Formula	Symmetry	System	Functional	Result	measured
cubic Al4GaSe8	No. 216	-	r2SCAN+rVV10	formation energy -0.8 eV per atom	-
orthorhombic rhodium diselenide (RhSe2)	No. 62	-	hybrid DFT (HSE06)	calculated band gap 0.3 eV	optical gap = 0.6 eV (IrSe2 structure, polycrystal, n-type)
tetragonal Li4MgS5Zn2	No. 115	P replacing S	r2SCAN, against HSE06's band edges	defect's donor level, below the conduction-band bottom 3.03 eV; defect's acceptor level, above the valence-band top 1.34 eV; defect's deepest level, from the nearer band edge 1.34 eV; defect's classical barrier to capture 1.35 eV	-
trigonal Ac4CdP4Te	No. 156	-	DFT (r2SCAN)	magnetic moment 0.0 μB per atom	-